vanadium on B's site in free-standing monolayer h-BN / hybrid DFT (HSE06) (remark: such values missed their lab check) / (+/0) charge transition level above the VBM: 0.92 eV / (+1/0) transition level referenced to vacuum: -5.65 eV / (0/-) charge transition level above the VBM: 4.22 eV / (0/-1) transition level referenced to vacuum: -2.35 eV
ordered PbZr0.5Ti0.5O3 in R3m, #160, H(i) defect / DD-RSH-CAM (remark: a lower state may be missing; this method missed its lab check) / (+/0) charge transition level above the VBM: 3.26 eV / (+/0) charge transition level below the CBM: 1.13 eV / (0/-) charge transition level above the VBM: 4.01 eV / (0/-) charge transition level below the CBM: 0.37 eV
zinc-blende InP in F-43m, Au on In's site, net spin 1 μB at charge -1 and 0 μB at charge -2 / HISS (remark: this method missed its lab check) / (-/2-) charge transition level above the VBM: 0.98 eV / (-/2-) charge transition level below the CBM: 0.74 eV
gallium antimonide-I, C(i) defect / G0W0 from r2SCAN + r2SCAN+rVV10 relaxation energies (remark: an unsure finite-size correction; a lower state may be missing; spin-orbit coupling matters here, and is left out; not converged with the cell's size; not checked against measurements) / (0/-) charge transition level above the VBM: 0.76 eV
α-germanium selenide in Pnma, #62, B(Ge) defect / DD-RSH-CAM (remark: this method missed its lab check) / (+/-) charge transition level above the VBM: 0.92 eV / (+/-) charge transition level below the CBM: 0.37 eV
wurtzite gallium nitride in P6_3mc, #186, (V(N)–Li(Ga)) defect complex, net spin 1 μB at charge 0 and 0 μB at charge -1, in a metastable form at charge -1 / DFT (r2SCAN) (remark: one charge is never the lowest (negative U); this method missed its lab check) / (0/-) charge transition level above the VBM: 0.68 eV / (0/-) charge transition level below the CBM: 1.69 eV
indium gallium zinc oxide (ZnInGaO4) in R3m, #160, Nb(Zn) defect / r2SCAN with HSE06 band edges + a polaron self-interaction correction (remark: less sure for a partly filled d or f shell; an unsure finite-size correction; the host's gap may be too narrow) / (3+/2+) charge transition level above the VBM: 2.59 eV / (3+/2+) charge transition level below the CBM: 0.43 eV
single Sc atom adsorbed on a suspended 2H-WS2 monolayer / r2SCAN+rVV10+SOC (remark: such values missed their lab check) / (0/-) charge transition level above the VBM: 2.05 eV / (0/-) charge transition level below the CBM: -0.34 eV / (0/-1) transition level referenced to vacuum: -3.68 eV
ordered Hf0.5Zr0.5O2 in P-1, #2, Na(Zr) defect, an ordered alloy / r2SCAN with HSE06 band edges + a polaron self-interaction correction (remark: an unsure finite-size correction; a charge may not be stable; the host's gap may be too narrow; the carriers probably lie mostly on the host's atoms) / (2-/3-) charge transition level above the VBM: 1.58 eV / (2-/3-) charge transition level below the CBM: 3.79 eV
Ru on Hf's site in free-standing monolayer 1T-HfS2 / dielectric-dependent range-separated hybrid r2SCAN (remark: such values missed their lab check) / (-/2-) charge transition level above the VBM: 2.31 eV / (-/2-) charge transition level below the CBM: 0.74 eV / (-1/-2) transition level referenced to vacuum: -5.18 eV
α-Al2O3 in R-3c, Ca on Al's site, in its lowest form at each charge / hybrid DFT (HSE06) (remark: not checked against measurements) / (0/-) charge transition level above the VBM: 0.99 eV / rate of change with pressure of ET − EV for the (0/-1) level: -1 meV/GPa / shift per unit pressure of the (0/-1) trap depth measured from the conduction band edge, EC − ET: 52 meV/GPa
C-type yttrium oxide, (O(i)–O(i)) defect complex, in its lowest form at each charge / hybrid DFT (HSE06) (remark: the pair may not be bound; not checked against measurements) / (2+/+) charge transition level above the VBM: 0.41 eV / rate of change with pressure of ET − EV for the (+2/+1) level: -14 meV/GPa / shift per unit pressure of the (+2/+1) trap depth measured from the conduction band edge, EC − ET: 43 meV/GPa
diamond (carbon), Hf(C) defect, net spin 0 μB at charge 0 and 1 μB at charge -1 / hybrid DFT (HSE06) / (0/-) charge transition level above the VBM: 5.02 eV / (0/-) charge transition level below the CBM: 0.28 eV
silicon-I, Pd(Si) defect, in its lowest form at each charge / DD-r2SCAN (remark: the spin is unsure) / (0/-) charge transition level above the VBM: 0.86 eV / rate of change with pressure of ET − EV for the (0/-1) level: 0 meV/GPa / shift per unit pressure of the (0/-1) trap depth measured from the conduction band edge, EC − ET: -17 meV/GPa; vs observed: Si (Fd-3m): defect level above the valence band 0.34 eV (for Pd, acceptor)
interstitial O in amorphous In-Zn oxide (In:Zn = 1:2), at a site where it rests at charge 0 as a peroxide ion, with O bonded to Zn at 2.04 Å, Zn at 2.05 Å, Zn at 2.11 Å, and O bonded to Zn at 2.01 Å, Zn at 2.02 Å / DFT (r2SCAN) (remark: a learned potential made the glass; not checked against measurements, and a related check on crystals missed; one site in one model; in a larger cell the conduction band may take its electrons) / (0/2-) charge transition level above the VBM: 0.76 eV
ordered In0.75Al0.25As in P-43m, #215, Na(In) defect, an ordered alloy / r2SCAN+rVV10 with HSE06 band edges + a polaron self-interaction correction (remark: spin-orbit coupling matters here, and is left out; may be too deep; a charge may not be stable) / (-/2-) charge transition level above the VBM: 0.57 eV / (-/2-) charge transition level below the CBM: 0.46 eV
H adatom on a freestanding 1T-phase HfSe2 monolayer / r2SCAN+rVV10+SOC (remark: depends on the cell's size; the same atoms are lower as another defect; one charge is never the lowest in HSE06 (negative U); such values missed their lab check) / (0/-) charge transition level above the VBM: 0.68 eV / (0/-) charge transition level below the CBM: 0.10 eV / (0/-1) transition level referenced to vacuum: -5.04 eV
alpha-silicon nitride, Se(N) defect, on the 6c site with 3 Si neighbours at a mean 1.73 Å / r2SCAN with HSE06 band edges (remark: the host's gap may be too narrow; this method missed its lab check) / (+/-) charge transition level above the VBM: 4.25 eV / (+/-) charge transition level below the CBM: 1.88 eV
4H-SiC in P63mc, K on Si's site, on the 2a site with 4 C neighbours at a mean 1.88 Å / hybrid DFT (HSE06) (remark: the host's gap may be too narrow) / (2-/3-) charge transition level above the VBM: 2.44 eV / (2-/3-) charge transition level below the CBM: 0.70 eV
rhombohedral molybdenum disulfide, Cu(Mo) defect / DD-RSH-CAM (remark: less sure for a partly filled d or f shell; this method missed its lab check) / (0/-) charge transition level above the VBM: 0.25 eV / (0/-) charge transition level below the CBM: 1.13 eV / (-/2-) charge transition level above the VBM: 0.84 eV / (-/2-) charge transition level below the CBM: 0.54 eV
wurtzite aluminum nitride, (Si(Al)–Mg(Al)) defect complex, in its lowest form at each charge / hybrid DFT (HSE06) (remark: not checked against measurements) / (+/0) charge transition level above the VBM: 0.24 eV / rate of change with pressure of ET − EV for the (+1/0) level: -5 meV/GPa / shift per unit pressure of the (+1/0) trap depth measured from the conduction band edge, EC − ET: 48 meV/GPa
m-hafnium oxide, N(O) defect, on the 4e site with 3 Hf + 1 O neighbours at a mean 2.19 Å / r2SCAN with HSE06 band edges (remark: an unsure finite-size correction; a charge may not be stable; the host's gap may be too narrow; this method missed its lab check) / (4+/3+) charge transition level above the VBM: 1.03 eV / (4+/3+) charge transition level below the CBM: 4.65 eV
hexagonal cadmium selenide, Si(i) defect / r2SCAN+rVV10 with HSE06 band edges (remark: a lower state may be missing; spin-orbit coupling matters here, and is left out) / (2+/0) charge transition level above the VBM: 1.40 eV / (2+/0) charge transition level below the CBM: 0.18 eV
anatase TiO2 in I41/amd, La on Ti's site / DD-RSH-CAM (remark: less sure for a partly filled d or f shell; this method missed its lab check) / (3+/+) charge transition level above the VBM: 1.64 eV / (3+/+) charge transition level below the CBM: 3.02 eV / (+/-) charge transition level above the VBM: 1.96 eV / (+/-) charge transition level below the CBM: 2.70 eV